DFT results

Crystal  Space group  System  Theory  Result  expt.
Mn$_{3}$Li$_{3}$Na$_{2}$O$_{8}$  P-4  -  r²SCAN+U  calculated E$_{g}$ (direct) 1.45 eV  -
BiTi$_{2}$  I4/mmm  no spin  r2SCAN  cell volume per atom 20.4 Å^3/atom  -
Cr$_{2}$RbF$_{6}$  C2  -  r²SCAN+U  crystal density 3.21 g/cm3  -
TlOsP$_{2}$O$_{8}$  P-3  -  r2SCAN  crystal density 5.57 g/cm3; signed distance to the hull of all other phases (positive above) 5 meV/atom; cohesive energy 5.12 eV per atom  -
PdNiCs$_{2}$F$_{6}$  P4/mmm  -  r²SCAN+U  crystal density 5.76 g/cm3; signed distance to the hull of all other phases (positive above) 32 meV/atom  -
ScNaS$_{2}$  R-3m  -  r2SCAN  elastic shear modulus 39 GPa; tensile modulus 95 GPa  -
TiH$_{3}$  Pm-3n  -  r2SCAN  heat of formation -0.23 eV per atom  -
VCu$_{2}$KS$_{4}$  Ama2  -  r²SCAN+D3  crystal density 3.37 g/cm3; signed distance to the hull of all other phases (positive above) -8 meV/atom  -
KN$_{3}$  R-3m  -  HSE06, on the structure from r²SCAN, of the electrons alone  n (HSE06) 1.459; birefringence Δn calculated with HSE06 0.363  KN3 (I4/mcm): size of the birefringence 0.14 (at 589 nm, approximate value)
La$_{8}$Te$_{3}$I$_{8}$  R-3m  -  r2SCAN  crystal density 5.30 g/cm3; signed distance to the hull of all other phases (positive above) 49 meV/atom; cohesive energy 4.14 eV per atom; electronic DOS g(E$_{F}$) 0.44 per eV per atom  -
VMnCl$_{5}$  C2/m  -  r²SCANh  calculated E$_{g}$ (direct) 1.97 eV; crystal density 2.73 g/cm3  -
CrSbO$_{4}$  I4$_{1}$md  -  PBE+U  max. atomic moment 2.43 μB; saturation magnetization 0.00 T; energy of the lowest non-ferromagnetic order relative to the ferromagnetic state -5 meV per magnetic atom  -
Ti4Sb3  I-43d  -  PBE  bulk modulus B 104 GPa  -
Bi$_{2}$InCa$_{3}$Ba$_{3}$  P-62m  -  r²SCAN+rVV10  crystal density 5.13 g/cm3; signed distance to the hull of all other phases (positive above) -12 meV/atom; cohesive energy 3.21 eV per atom; electronic DOS g(E$_{F}$) 0.65 per eV per atom  -
Ni$_{2}$LiF$_{6}$  C2  -  r²SCAN+U  cell volume per atom 10.8 Å^3/atom  -
ordered AuBr$_{0.75}$Cl$_{0.25}$  Cmm2  -  DD-r²SCANH with spin-orbit coupling  calculated E$_{gap}$ 3.06 eV  -